With r2SCAN+rVV10, we obtain for the reaction O-H* + HfI4 → O-HfI3* + HI at a full inhibitor layer of bis(dimethylamino)dimethylsilane (bound by SiMe2(NMe2)2 + H* → SiC4H12N* + C2H7N; 1.7 per nm²) on amorphous HfO2 with 6.7 OH per nm² (1.19 nm² cell) (remark: not checked against measurements; one patch of a glass that a learned potential made; other bonds change too) an E(adsorbed products) − E(separated reactants) of -2.75 eV.
With B3LYP-D4/C-PCM, we obtain for the second transition state (TS2) for breaking the Si-N bond of the Si3N4 model cluster Si(NHSiH3)2(NH2)-NH2 with OH⁻(aq) (3 further explicit waters, etchant at 1 mol/L, associative path; at this point: H transfer) a distance between the central Si and the leaving N of 1.911 angstrom and a magnitude of the imaginary frequency ν‡ of 1016 cm^-1.
Calculations on the initial uptake of MoCl5 with no inhibitor on bare Mo(110) versus α-cristobalite SiO2(101) with 4.9 single silanols per nm² (precursor partial pressure 10 Pa) with transition-state theory on optB88-vdW//r2SCAN+rVV10 (no better than guessing on published processes) (remark: r2SCAN+rVV10 missed its lab check on sticking probabilities; first steps on ideal surfaces, not a film's selectivity; this approach missed its lab check on selectivity; uptake on Mo(110) may be too high; uptake on hydroxylated cristobalite may be too high) yield a log10 of the uptake rate on Mo(110) over that on hydroxylated cristobalite (250 °C) of 0.0, a log10 of the uptake rate on Mo(110) over that on hydroxylated cristobalite (400 °C) of 0.0 and a log10 of the uptake rate on Mo(110) over that on hydroxylated cristobalite (550 °C) of 0.1.
Calculations on a free-standing fluorite (Fm-3m) CeO2(100) slab with 3 cation layers (adsorbate-free) with r2SCAN+rVV10 (remark: the same calculation in HSE06 missed its lab check; the k-mesh can miss a band edge) yield an E_vac − E_VBM(bulk) averaged over both surfaces of 7.48 eV.
With r2SCAN+rVV10, we obtain for the reaction O-H* + HfCpCl3 → O-Hf(C5H5)Cl2* + HCl (HfCpCl3 = trichloro(cyclopentadienyl)hafnium) on methylated amorphous SiO2 (a model of SiOCH), with 2.8 Si-CH3 and 1.4 OH per nm² (1.45 nm² cell) (remark: one patch of a glass that a learned potential made; the slab may have a lower form) a H–Cl separation at the saddle point for the bond that forms of 1.44 angstrom, a Hf–O separation at the saddle point for the bond that forms of 2.05 angstrom, an O–H separation at the saddle point for the bond that breaks of 1.34 angstrom, a Hf–Cl separation at the saddle point for the bond that breaks of 2.95 angstrom, a lower bound on the imaginary frequency of the transition state of 282 cm^-1 and a ZPE correction to the transition-state energy, relative to the separated reactants of -0.10 eV.
Calculations on the H3PO4-facilitated splitting of the Si–N linkage of Si(NH2)2F-N(SiH3)2 (a molecular model of silicon nitride) by water in aqueous media (with 3 extra explicit water molecules and 1 M etchant, via an associative route) with ωB97M-V/SMD//B3LYP-D4 (remark: this method missed its lab check; ωB97M-V's Si-N barriers are far below those from measured etch rates) yield a contribution of the gas-phase electronic energy to Δ‡G at T = 25 °C of -80.1 kJ mol⁻¹, an implicit-solvent correction to the activation free energy at 25 °C of 35.9 kJ mol⁻¹, a contribution of the zero-point energy change to the free energy of activation at 25 °C of 13.7 kJ mol⁻¹, a thermal enthalpy part of the Gibbs energy barrier at 25 °C of -0.3 kJ mol⁻¹ and an entropic component of the activation free energy (−TΔS, 25 °C) of 56.9 kJ mol⁻¹.
Calculations on an Al atom occupying a Zr lattice site in monoclinic ZrO2 (space group P21/c) (charge 0, spin 1/2, about C1 symmetry, nucleus: Zr with 7 O at 2.03 to 2.34 Å, 2.34 Å from the atom with the most spin) with HSE06 (remark: a lower, rearranged state exists; the isotropic part is numerically unsure by about 3 MHz; the isotropic part lacks core polarization) yield a ⁹¹Zr isotropic hyperfine coupling constant of 9.01 MHz.
Calculations on atomic H on Zn-precovered Ir(111) (15.5 Zn/nm²) (periodic surface cell of 1.03 square nanometres) with optB88-vdW//rev-vdW-DF2 (remark: the same calculation in rev-vdW-DF2 missed its lab check on clean surfaces) yield an E_form (ref. H2(g)) of 0.44 eV and a ΔE_ads relative to the clean surface (positive = weaker adsorption) of 0.91 eV.